Simulation summary

hydroxyl-terminated monoclinic HfO<sub>2</sub>(-111) with 2.3 terminal and 2.3 bridged OH per nm², band of the symmetric Mo-O stretch of O bonded to Hf and Mo (one mode per cell) at the reacting site after the step O-MoO2Cl* + H2O → O-MoO2(OH)* + HCl (earlier: MoO2Cl2 binds at O-H and loses Cl as HCl), 1.3 nm² cell; rev-vdW-DF2 (remark: not checked against measurements; the product may have lower forms); IR band intensity per simulation cell (electric field along the surface normal): 24 km/mol
hydroxylated α-Al<sub>2</sub>O<sub>3</sub>(0001) with 5.1 μ1-OH and 5.1 μ-OH per nm², etch step *Al + *OH + HI(g) → *Al-I + H2O(g) (HI turning OH into H2O), 1.37 nm² cell; r2SCAN+rVV10; slab HOMO energy vs. vacuum before the reaction step: -7.48 eV; lowest unoccupied level of the slab relative to the vacuum level before reaction: -1.77 eV; vacuum-aligned highest occupied level of the product slab, free of gaseous products: -6.97 eV; vacuum-referenced energy of the slab's lowest unoccupied state after reaction and desorption of any volatile product: -1.96 eV
fluorine-passivated Si(100)-2×1 surface with one fluorine atom on each dimer atom, etch step (*Si)2(*SiF)SiF → the surface without it + SiF2(g) (SiF2 leaving, with its neighbour's F; biaxially strained by +2%), 1.23 nm² cell; transition-state theory on RPBE//r2SCAN+rVV10 (remark: r2SCAN+rVV10 missed its lab check on barriers; for the first to leave a perfect terrace); log10(k/s⁻¹) for barrier crossing at 25 °C: -57.6; log10(k/s⁻¹) for barrier crossing at 250 °C: -26.0; log10(k/s⁻¹) for barrier crossing at 600 °C: -9.2
monoclinic ZrO2 (space group P21/c), La on Zr's site next to Nb on Zr's site, charge -1, spin 1/2, about C1 symmetry, nucleus: O with 1 Nb at 2.15 Å and 3 Zr at 2.16 to 2.27 Å, 2.15 Å from the atom with the most spin; r2SCAN on HSE06 geometries; ¹⁷O nuclear quadrupole coupling e²Qq/h: -0.96 MHz; atomic spin population (Voronoi partitioning): 0.026 electrons